Computed values

With RPBE on rescaled r2SCAN geometries, we obtain for interstitial O in TiAl (P4/mmm) (under 1 bar each of H2O and H2, if no compound forms) (remark: not checked against measurements; run without spin, though r2SCAN would give the crystal moments; beyond the dilute limit, so only a formal value) a log10 of the solubility in O atoms per host atom (100 °C) of 9.1, a log10 of the solubility in O atoms per host atom (400 °C) of 4.1 and a log10 of the solubility in O atoms per host atom (800 °C) of 1.9. With ωB97X-D3(BJ), we obtain for gaseous Sn(tBu) (name: (tert-butyl)tin) a Hirshfeld charge on the Sn atom of 0.15 e, a Hirshfeld charge on the tert-butyl ligand of -0.15 e, a Hirshfeld spin population on the Sn atom of 0.91 and a Hirshfeld spin population on the tert-butyl ligand of 0.09. Calculations on the band of the rock of CH3 bonded to Si (mixed with the antisymmetric Si-C stretch of CH3 bonded to Si; the 2nd highest in wavenumber of 3 such; 2 modes per cell) at the reacting site after the step Ge-H* + SiMe3(NMe2) → Ge-SiMe3* + HNMe2 on H-terminated Ge(100)-(2×1) (one H per dimer atom) (cell covering 1.3 square nanometres) with DFT-PBEsol (remark: the product may have lower forms) yield a harmonic wavenumber (intensity-weighted mean) of 725 cm-1. Calculations on the aqueous cleavage of the Si-C bond of Si(OH)3-CH2Cl (a cluster model of a low-k film, as made or after a plasma) by HF (extra explicit waters: 3, etchant: 1 M, mechanism: associative) with ωB97M-V/SMD//B3LYP-D4 (remark: this method missed its lab check) yield a gas-phase electronic part of the Gibbs energy barrier at 25 °C of 74.2 kJ/mol, a continuum solvation part of the Gibbs energy barrier at 25 °C of 13.4 kJ/mol, a zero-point part of the Gibbs energy barrier at 25 °C of 6.7 kJ/mol, a thermal enthalpy part of the Gibbs energy barrier at 25 °C of -2.0 kJ/mol and an entropic (-TΔS) part of the Gibbs energy barrier at 25 °C of 54.5 kJ/mol. With r2SCAN+rVV10//rev-vdW-DF2, we obtain for the reaction Mo(CH3NCH2)* → Mo* + CH3NCH2* on Mo/N-terminated β-Mo2N(001) (remark: this method puts whole depositions too far uphill) a reaction energy (each species adsorbed separately) of 0.23 eV. Calculations on a nearest-neighbor C_O–H_i pair in β-Ga2O3 (charge +1, at a 3-fold site of O, C1 symmetry, local vibrational mode: the 2nd highest of 4, a bend or wag of H across its bond to O) with RPBE at r2SCAN's lattice yield a harmonic wavenumber (80-site cell, one k-point) of 1340 cm-1. Calculations on the gas-phase dissociation SH(OiPr)⁻ → S(OiPr) + H⁻ with ωB97M-V//ωB97X-D3(BJ) (remark: not checked against measurements) yield a dissociation energy at 0 K of 2.70 eV. Calculations on the I2-type BSF on (0001) in gallium nitride (GaN) (P63mc, no. 186) (3% compressive strain normal to the plane, including the work done against the constant normal stress) with DFT-r2SCAN yield an expansion normal to the fault of 0.014 Å and a step in an electron's potential energy across the fault (going towards the cation face) of -0.277 eV. With r2SCAN+rVV10, we obtain for SiCl4 adsorbed on Ru(0001)-(2×2)-O with 0.25 ML O in hcp hollows (coverage 0.99 per nm², reacted: split into SiCl2 (on O and Ru) and 2 × Cl (on Ru), 2 Si-Cl bonds opened) (remark: not checked against measurements; other products may be lower) a reactive adsorption energy from the gas (negative if exothermic) of -2.98 eV. Calculations on Be_Si in 4H-SiC (h configuration on the Si sublattice, M(q = -1) = 1 μ_B, M(q = -2) = 0 μ_B) with DFT-HSE06 (remark: such energies were too low in their lab check) yield a vertical emission energy if radiative (electron capture at charge -1) of 1.28 eV, a vertical photoionization energy (electron release from charge -2) of 2.51 eV, a vertical emission energy if radiative (hole capture at charge -2) of 0.63 eV and a vertical photoionization energy (hole release from charge -1) of 1.86 eV. Calculations on a freestanding 0.76-nm-thick (100)-oriented thin film of Rh (Fm-3m, no. 225) (4 atomic layers thick, top surface covered by an ordered hydrogen overlayer at 6.9 atoms nm⁻²) with PBEsol on rescaled r2SCAN geometries (remark: this method missed its lab check on elements' work functions) yield a work function (mean of the top and bottom faces) of 5.38 eV. Calculations on the gas-phase dissociative electron attachment e⁻ + AcOnBu → CH3CH2CH2CH2OCO + CH3⁻ (parent molecule: butyl acetate) with r2SCAN-D4//ωB97X-D3(BJ) (remark: not checked against measurements) yield a thermochemical threshold energy at 0 K of 3.82 eV. With r2SCAN on r2SCAN+rVV10 geometries, we obtain for an N atom (in C3H9HfNO; bonded to 2 C and Hf) of the adsorbed product of the step (O)2Hf(NEtMe)2* + H2O → (O)2Hf(NEtMe)(OH)* + HNEtMe (earlier: Hf(NEtMe)4 binds at O-H and loses NEtMe as HNEtMe, then the grafted group loses NEtMe as HNEtMe to another O-H) on amorphous SiO2 with 4.1 OH per nm² (coverage 0.69 per nm²) (remark: one small patch, and a learned potential made the glass; the surface is metastable, as it has a lower form; the product may have lower forms) a Bader charge of N (ground state) of -1.30 e, a Bader charge of N (with the core hole, counting its charge) of -1.19 e and an adsorbate's gain of Bader electrons with the core hole (which overstates the charge transfer) of 0.15. With PBEsol + Landauer transport, we obtain for S at the Σ5 (310)[001] symmetric tilt grain boundary in fcc Cu (substitutional solute on the Cu site, 2.47 atoms nm⁻²) (remark: the same calculation in r2SCAN missed its lab check on pure metals' clean boundaries) a specific resistance added to the clean boundary's of 0.279 fΩ m², a specific resistance of 0.431 fΩ m², a mean electron reflection probability of 33.1 % and a Landauer conductance per area of 0.7672 ×10¹⁵ S/m². Calculations on N_O with added F near the a-Al2O3/a-InGaZnO4 interface (distance from interface 1 into the amorphous InGaZnO4: 0.2 Å) with DFT-HSE06 (remark: one site in one model; a metastable level; the glass itself may hold the carrier; includes a wider rearrangement of the stack; this method missed its lab check) yield a transition level above valence band of amorphous InGaZnO4 (+2/+1) of 2.39 eV. With RPBE//r2SCAN+rVV10, we obtain for the removal of one surface atom as SiCl(g) on clean p(2×2)-reconstructed Si(100) surface with asymmetric (buckled) dimers after uptake of 1.7 HCl/nm² (simulation cell with a 1.18 nm² cross-section parallel to the surface) (remark: not checked against measurements; an upper bound) a removal energy (at the easiest site found, with any ligands taken from the surface) of 5.11 eV.